Relaxed structures from a DFT study of gaseous SeMe(OtBu); name: (tert-butoxo)(methyl)selenium

They can include metastable forms and fragments. An ion may have rearranged or come apart. Learned potentials proposed many of the starting structures.

The neutral form of SeMe(OtBu) (5 C, 12 H, 1 O and 1 Se atoms, singlet), relaxed in ωB97X-D3(BJ):
19
pbc="F F F"
Se 1.997 0.093 1.043
C 1.235 1.142 2.47
H 1.165 2.189 2.148
H 1.934 1.069 3.317
H 0.25 0.763 2.77
C -0.841 0.634 -1.804
C -0.173 -0.183 -0.699
C -1.143 -0.419 0.459
C 0.359 -1.505 -1.25
O 0.933 0.661 -0.283
H -1.703 0.089 -2.22
H -1.192 1.599 -1.407
H -0.125 0.833 -2.615
H -1.502 0.54 0.862
H -2.013 -0.999 0.113
H -0.657 -0.987 1.267
H 0.863 -2.084 -0.461
H 1.078 -1.316 -2.062
H -0.465 -2.118 -1.648

The cation of SeMe(OtBu) (5 C, 12 H, 1 O and 1 Se atoms, charge +1, doublet), relaxed in ωB97X-D3(BJ):
19
pbc="F F F"
Se 1.2 -1.03 -1.271
C 2.694 -1.928 -0.504
H 3.226 -2.426 -1.327
H 2.319 -2.66 0.225
H 3.334 -1.178 -0.017
C -0.367 1.688 -0.692
C -0.647 0.473 0.181
C -0.805 0.829 1.65
C -1.787 -0.39 -0.341
O 0.609 -0.386 0.192
H -0.239 1.415 -1.752
H -1.225 2.373 -0.636
H 0.525 2.228 -0.342
H -0.934 -0.074 2.263
H -1.699 1.459 1.769
H 0.066 1.392 2.015
H -2.727 0.177 -0.267
H -1.894 -1.307 0.256
H -1.652 -0.656 -1.402

The anion of SeMe(OtBu) (5 C, 12 H, 1 O and 1 Se atoms, charge -1, doublet), relaxed in ωB97X-D3(BJ):
19
pbc="F F F"
Se 1.734 0.023 2.033
C 0.854 1.695 2.476
H 1.11 2.439 1.71
H 1.189 2.043 3.466
H -0.238 1.564 2.485
C -0.471 0.216 -2.085
C -0.045 -0.284 -0.686
C -1.303 -0.389 0.206
C 0.582 -1.688 -0.836
O 0.865 0.628 -0.176
H -1.208 -0.457 -2.564
H -0.914 1.222 -1.998
H 0.416 0.291 -2.736
H -1.774 0.605 0.293
H -2.049 -1.099 -0.197
H -1.003 -0.716 1.214
H 0.873 -2.068 0.156
H 1.494 -1.615 -1.453
H -0.112 -2.41 -1.307
